Task: estimate the r2SCAN on r2SCAN+rVV10 geometries result for a polar o-phase (Pca21) Hf₀.₅Zr₀.₅O₂ (110) film with 8 layers of metal ions and vacuum on both sides (P ∥ c, alternating Hf/Zr planes, 3 NH₃(ads)/37 Å² on each face) (remark: not checked against measurements).
Answer: surface energy (mean of both faces, relative to the crystal and free NH3 at 0 K) 0.28 J m-2, formation energy relative to monoclinic P21/c bulk and gas-phase NH₃ at 0 K 136.6 meV per cation, polymorph energy of the bulk from which the slab was cut, measured from the monoclinic (P21/c) bulk 55.3 meV per cation and total-energy change on adsorption per NH₃ added to the pristine slab (negative if stabilizing) -1.103 eV

Q: What does PBEsol on r2SCAN+rVV10 geometries give for a vacuum-separated HfO₂ (100) slab containing 6 cation planes and constructed from the nonpolar orthorhombic structure (space group Pbcn) (indices based on a 4.9 × 5.7 × 5.2 Å unit cell, -1.5% in-plane biaxial strain, no adsorbates) (remark: not checked against measurements)?
A: The surface energy (mean of both faces, relative to the equally strained crystal) is 2.06 J m-2, the E − E_bulk(monoclinic P21/c, unstrained) is 759.2 meV per cation, the ΔE_bulk of the parent crystal at the same strain vs. the strain-free m-phase (P21/c) is 141.8 meV per cation and the magnitude of the vacuum potential step across the slab is 0.00 eV.

Task: estimate the r2SCAN on r2SCAN+rVV10 geometries result for a polar o-phase (Pca21) ZrO₂ (011) film with 12 layers of metal ions and vacuum on both sides (polarization along the c axis, (1×2) surface cell, 1 O²⁻ added to the positive side and 1 removed from the negative side per 76 Å²) (remark: not checked against measurements).
Answer: surface energy (mean of both faces) 1.56 J m-2, E_rel (reference: bulk monoclinic P21/c) 356.7 meV per cation, polymorph energy of the bulk from which the slab was cut, measured from the monoclinic (P21/c) bulk 50.0 meV per cation and vacuum level difference between the polar faces (positive minus negative) -0.09 eV